First-principles data

La2CCl (space group P63/mmc) | r2SCAN meta-GGA | density 5.68 g/cm³ | energy above competing phases 6 meV/atom | cohesive energy 5.45 eV/atom | states at Fermi level 0.43 per eV per atom